Task: estimate the MS2 result for AuI (space group P42/ncm).
Answer: enthalpy of formation 0.04 eV/atom
Experiment gives it a formation enthalpy of 0 eV/atom (298 K).

Q: What does optB86b-vdW give for YbIn3 (space group Pm-3m)?
A: The enthalpy of formation is -0.40 eV/atom.

Task: estimate the r2SCANh result for IrS2 (space group Pnma).
Answer: enthalpy of formation -0.57 eV/atom
In the lab, it shows a formation enthalpy of -138 kJ/mol.

Task: estimate the LDA result for LaRh (space group No. 63).
Answer: enthalpy of formation -0.68 eV/atom
As measured, it has a formation enthalpy of -113 kJ/mol, or -0.584 eV/atom (298 K, high temperature calorimetry).

Task: estimate the SCAN result for cubic spinel trigermanium tetranitride.
Answer: enthalpy of formation -0.02 eV/atom
Experimentally, Ge3N4 (phase not stated) has a formation enthalpy of -65.3 kJ/mol (298 K).

Q: What does LAK give for L12 TaRh3 (space group Pm-3m)?
A: The enthalpy of formation is -0.61 eV/atom.

Task: estimate the PBE0 result for 2H-molybdenum(IV) selenide.
Answer: enthalpy of formation -0.77 eV/atom
In the lab, it shows a formation enthalpy of -234.4 kJ/mol, or -0.8098 eV/atom (298 K, fluorine combustion calorimetry).

Task: estimate the GGA-PBEsol result for C14 Laves phase TaFe2.
Answer: enthalpy of formation -0.25 eV/atom
Experimentally, it has a formation enthalpy of -13.8 kcal/mol (298 K).